Crystal, Space group, Case, Functional, Electronic density of states near the Fermi level (within about 0.2 eV) [states/eV per atom]
TaNbWSi6, Fmm2, -, optB88-vdW, 0.259
CaRhBi, Pnma, "(100) surface, 14.6 Å film", r2SCAN+SOC, 0.533
Ca2GaAl2, C2/m, "(010) surface, 4.5 Å film", r2SCAN meta-GGA, 0.514
Pd4Bi3(1 0 1) surface, "I4/mmm, tetragonal", slab thickness = 7.0 Å, r2SCAN meta-GGA, 0.451